GGA-PBEsol predicts that polar orthorhombic (Pca21) HfO2 with Be on 3.12% of the cation sites and compensating vacancies on 1.56% of the O sites (stress-free, one quasi-random Hf31BeO63 cell) has a mean static dielectric constant at fixed strain of 22.3, a κ along the long axis a (static, fixed strain) of 19.6, a κ along b (static, fixed strain) of 24.5 and a static dielectric tensor component ε_33 at fixed strain, with 3 along the polar axis c of 22.9.
r2SCAN meta-GGA predicts that tetragonal (P42/nmc) Hf0.5Zr0.5O2:Be with Be at a cation-site fraction of 3.12% and compensating V_O at an O-site fraction of 1.56% (polar-phase (001) in-plane lattice, ε_∥ = +2%, this phase in its lowest-energy epitaxial orientation, single quasirandom Zr16Hf15BeO63 supercell) (remark: the same calculation in r2SCAN+rVV10 missed its lab check; the tetragonal cell is distorted, and is tetragonal only on average; functionals disagree widely) has a mean static dielectric constant at fixed strain of 18.1, a zero-frequency out-of-plane permittivity, strain-clamped, with in-plane fourfold axis of 19.4, a smallest principal static relative permittivity, strain-clamped of 14.0, an intermediate principal static dielectric constant (strain-clamped) of 19.8 and a highest principal static k value at fixed strain of 20.4.
GGA-PBEsol gives Hf0.5Zr0.5O2 in the polar orthorhombic Pca2_1 phase ((111) film, biaxial strain ε = 0%, one quasi-random cation arrangement in a Hf16Zr16O64 cell) (remark: not checked against measurements) a mean static dielectric constant at fixed strain of 24.2, a clamped out-of-plane dielectric constant of the film (static) of 24.3, a direction-averaged optical permittivity of 5.33, a κ along the long axis a (static, fixed strain) of 21.3, a κ along b (static, fixed strain) of 26.8 and a static dielectric tensor component ε_33 at fixed strain, with 3 along the polar axis c of 24.6.
DFT-LDA gives tetragonal HfO2 in P42/nmc with Al at 12.5% and Ti at 6.25% of the cation sites and O vacancies at 3.12% of the O sites for charge neutrality (fully relaxed Hf26Al4Ti2O62 supercell, one special quasi-random structure) (remark: the same calculation in r2SCAN+rVV10 missed its lab check; the tetragonal cell is distorted, and is tetragonal only on average) a mean static dielectric constant at fixed strain of 25.8, a smallest principal static relative permittivity, strain-clamped of 19.7, an intermediate principal static dielectric constant (strain-clamped) of 26.8 and a highest principal static k value at fixed strain of 30.9.
HSE06 hybrid DFT predicts that tetragonal P42/nmc ZrO2 with Y and Ta substituting 12.5% and 12.5% of the cations, respectively (fully relaxed Zr24Y4Ta4O64 supercell, one special quasi-random structure) (remark: the same calculation in r2SCAN+rVV10 missed its lab check) has a mean static dielectric constant at fixed strain of 37.7, a smallest principal static relative permittivity, strain-clamped of 23.4, an intermediate principal static dielectric constant (strain-clamped) of 43.5 and a highest principal static k value at fixed strain of 46.3.
r2SCAN meta-GGA predicts that charge-compensated W-doped monoclinic Hf0.5Zr0.5O2 (P21/c) with W on 12.5% of the metal sites and metal vacancies on 6.25% of the metal sites (fully relaxed Zr14Hf12W4O64 supercell, one special quasi-random structure) has a mean static dielectric constant at fixed strain of 19.5, a smallest principal static relative permittivity, strain-clamped of 16.8, an intermediate principal static dielectric constant (strain-clamped) of 20.4 and a highest principal static k value at fixed strain of 21.2.
HSE06 hybrid DFT gives polar orthorhombic (Pca21) HfO2 with Sr on 6.25% of the cation sites and compensating vacancies on 3.12% of the O sites, with the dopants filling adjacent cation planes in turn, normal to the polar phase's c axis (stress-free, Hf30Sr2O62 cell) a mean static dielectric constant at fixed strain of 22.1, a κ along the long axis a (static, fixed strain) of 19.7, a κ along b (static, fixed strain) of 22.6 and a static dielectric tensor component ε_33 at fixed strain, with 3 along the polar axis c of 24.2.
HSE06 hybrid DFT gives monoclinic (P21/c) HfO2 with Gd on 3.12% of the cation sites and Ta on 3.12% of the cation sites (stress-free, one quasi-random Hf30GdTaO64 cell) a mean static dielectric constant at fixed strain of 17.3, a smallest principal static relative permittivity, strain-clamped of 14.5, an intermediate principal static dielectric constant (strain-clamped) of 17.8 and a highest principal static k value at fixed strain of 19.7.
GGA-PBEsol gives Si-doped monoclinic ZrO2 (P21/c) with 6.25% of cation sites substituted (polar-phase (001) in-plane lattice, ε_∥ = +3%, this phase in its lowest-energy epitaxial orientation, single quasirandom Zr30Si2O64 supercell) (remark: not checked against measurements) a mean static dielectric constant at fixed strain of 20.0, a clamped out-of-plane static permittivity, with the long and twofold axes both in the film plane of 21.7, a direction-averaged optical permittivity of 5.16, a smallest principal static relative permittivity, strain-clamped of 17.6, an intermediate principal static dielectric constant (strain-clamped) of 20.8 and a highest principal static k value at fixed strain of 21.8.
GGA-PBEsol predicts that cation-codoped polar orthorhombic HfO2 containing In (6.25% of cation sites) and Ta (6.25% of cation sites) (fully relaxed Hf28In2Ta2O64 supercell, one special quasi-random structure) has a mean static dielectric constant at fixed strain of 22.7, a κ along the long axis a (static, fixed strain) of 20.3, a κ along b (static, fixed strain) of 25.2 and a static dielectric tensor component ε_33 at fixed strain, with 3 along the polar axis c of 22.7.
r2SCAN+rVV10 gives monoclinic (P21/c) Hf0.5Zr0.5O2 with uncompensated vacancies on 3.12% of the O sites (stress-free, one quasi-random Hf16Zr16O62 cell) (remark: not checked against measurements) a mean static dielectric constant at fixed strain of 18.8, a direction-averaged optical permittivity of 5.16, a smallest principal static relative permittivity, strain-clamped of 15.4, an intermediate principal static dielectric constant (strain-clamped) of 19.4 and a highest principal static k value at fixed strain of 21.5.
GGA-PBEsol gives perovskite SrTiO3 with 2 substitutional La_Sr and 1 V_Sr in 4 formula units (lowest arrangement found, stress-free, space group Amm2, pseudocubic axes a ≤ b ≤ c, single domain at 0 K and fixed strain) (remark: the same calculation in r2SCAN+rVV10 missed its lab check; a very soft mode makes the permittivity uncertain along one axis; the cell is polar, so this may be a frozen ferroelectric's response; omits the quantum motion that keeps real SrTiO3 non-polar) an isotropic average of the static dielectric tensor of 205, a zero-frequency relative permittivity along a of 358, an ε_b(0) of 110 and a static dielectric constant along c of 147.